Computed values

Within LAK, CaS₃ in Pmm2, #25 (remark: doubtful) is found to have a density of states N(E) averaged over approximately EF ± 0.2 eV of 0.151 states/eV per atom.

Within SCAN, BiTe in Fm3̄m, #225 is found to have a density of states N(E) averaged over approximately EF ± 0.2 eV of 0.701 states/eV per atom and a mean magnitude of the group velocity on the Fermi surface of 13.53 10⁵ m/s.

Within rev-vdW-DF2, In₇GaTeSe₇ in P3m1, #156 (+1.5% shear strain between [11-20] and [1-100]) (remark: doubtful: the gap is so narrow that the bands may be crossed or inverted) is found to have a computed Eg^dir of 0.045 eV.

Within RPBE, LuTaO₄ in P4̄m2, #115 (at 6 GPa) is found to have a computed Eg^dir of 2.699 eV.